Calculated properties

a-SiO₂ with a surface OH coverage of 4.1 per nm², bis(ethylcyclopentadienyl)ruthenium adsorbed on a full inhibitor layer of (dimethylamino)trimethylsilane (bound by SiMe3(NMe2) + H* → SiC3H9* + C2H7N; 2.8 per nm²), slab cell with a surface area of 1.45 nm²; transition-state theory on rev-vdW-DF2//r²SCAN+rVV10 (remark: not checked against measurements; one patch of a glass that a learned potential made; the slab has a lower form; with estimated vibrations); decadic logarithm of the molecular desorption rate constant in s⁻¹ at 150 °C: 12.9